Crystal  Space group  Case  Functional  Remark  Result
Cd3HgTe4  Pmm2  neutral Cd-on-Hg antisite, 32-atom supercell, elemental reference states  DFT-HSE06  -  defect formation energy -0.66 eV
SrFe2NAs  Cmcm  -  DFT-r2SCAN  -  energy of formation -0.34 eV/atom
Mg2TaN3(010) slab  C2/m  thickness t = 4.6 Å  HISS+SOC  -  calculated band gap 0.67 eV
Ti2PtAgAl2(11-20) slab  P-6m2  thickness t = 8.8 Å  r2SCAN+SOC  -  calculated band gap 0.00 eV
Y5AuTe4(001) slab  I4/m  thickness t = 9.1 Å  DFT-PBEsol  -  calculated band gap 0.00 eV
Y3NiPtAg3  P-62c  -  DFT-PBEsol  -  energy of formation -0.54 eV/atom
LiI(110) slab  Fm-3m  thickness t = 6.3 Å  DFT-r2SCAN  -  surface energy 0.26 J/m2
Mg12PtIn3  P4/mmm  neutral interstitial In, supercell of 32 atoms  DFT-HSE06  -  density of states within about 0.4 eV of the Fermi level 0.344 states/eV per atom
Ti3W(001) slab  Cmcm  thickness t = 4.4 Å  DFT-PBEsol  -  work function 4.06 eV
Ga6Te3SeS2  Cm  -  HSE06+D3(BJ)  -  calculated widest gap near the Fermi level 1.551 eV; calculated gap between filled and empty levels 1.551 eV
ScZr4Cu(110) slab  P4/mmm  thickness t = 8.9 Å  DFT-HSE06  doubtful: it includes the strain energy of another functional's geometry  surface energy 1.51 J/m2
MgNbPt2  P4/mmm  -  DFT-HSE06  doubtful: it includes the strain energy of another functional's geometry  energy of formation -0.87 eV/atom